First-principles data

Al1 As2 Ga2 Sb1 (P3m1) by GGA-PBEsol -> K_0 63 GPa
Cu2 Mg1 Sn1 Te4 (I-42m) by WC -> K_0 53 GPa
Ni3In2 (P-3m1) by r²SCAN -> K_0 128 GPa
Mo2 N3 Ta1 (R32) by r²SCAN -> K_0 363 GPa
Ni5 Ta1 (F-43m) by EAM (force field) -> K_0 158 GPa
RuPt4NiGe4 (Amm2) by GGA-PBEsol -> K_0 188 GPa
Nb2Al (I4/mmm) by HSE -> K_0 151 GPa
Al5 Co4 Zr1 (P4/mmm) by MACE-MPA-0 (machine-learned potential) -> K_0 164 GPa
Se4 V5 (I4/m) by r²SCAN -> K_0 111 GPa
B6 Bi1 P3 Sb2 (P3m1) by GGA-PBEsol -> K_0 123 GPa
Co3Pd2 (P4/mmm), on the lattice of Co3Ni2 by r²SCAN -> K_0 416 GPa
Fe1 Zn2 (Pnma) by MACE-MPA-0 (machine-learned potential) -> K_0 111 GPa
Cd2 Mn1 (P4/mmm), with the lattice vectors of MnAl2 by GGA-PBEsol -> K_0 230 GPa
B20 PtAl (P213) by PET-OMat-S (machine-learned potential) -> K_0 183 GPa
Pb5S3Se2 (Immm) by GGA-PBEsol -> K_0 57 GPa
ordered SnAs0.25P0.75 (Pm-3m) by GGA-PBEsol -> K_0 82 GPa
CsPH (C2/m) by GGA-PBEsol -> K_0 12 GPa
Ba2 Lu1 O6 Ru1 (P4/mmm) by SevenNet-l3i5 (machine-learned potential) -> K_0 125 GPa
C1 Hf4 N4 W1 (I4mm) by MACE-MPA-0 (machine-learned potential) -> K_0 303 GPa
Cr1 Pt6 Y1 (P4/mmm) by DFT-LDA -> K_0 241 GPa
ordered HfBr2.5Cl0.5 (Amm2) by rVV10 (remark: doubtful: this method may have relaxed the cell to another structure than the given one) -> K_0 19 GPa
Mg2Co2Ga3 (C2/m) by PET-OMat-S (machine-learned potential) -> K_0 81 GPa
Be1 Cd3 Se1 Te3 (Amm2) by PET-MAD-S 1.6 (machine-learned potential) -> K_0 44 GPa
Cs1 Cu1 F4 (P4/mmm) by SevenNet-0 (machine-learned potential) -> K_0 45 GPa
O3 Zn1 Zr1 (R3c) by rigid-ion Morse (force field) -> K_0 180 GPa
F6 Ra1 Sn1 (R-3) by GGA-PBEsol -> K_0 35 GPa
Mn1 Se1 (P63/mmc) by CHGNet 0.3.0 (machine-learned potential) (remark: not the ground state; doubtful: it relaxed to a cell whose proportions differ from the given one's by over 8%) -> K_0 55 GPa
Ag1 Sb1 Zr1 (Pnma) by r²SCAN -> K_0 102 GPa
Nb4Zn3 (P6/mmm), on the lattice of Nb4Al3 by PET-OMAD-S (machine-learned potential) -> K_0 130 GPa
Ca2 P3 Pt7 Zr1 (I-4m2) by SevenNet-l3i5 (machine-learned potential) -> K_0 149 GPa
Au5 La1 (P6/mmm), with the lattice vectors of PuAu5 by PET-OMat-S (machine-learned potential) -> K_0 118 GPa
Ag3 Nb1 S3 Se1 (R3m) by GGA-PBEsol -> K_0 29 GPa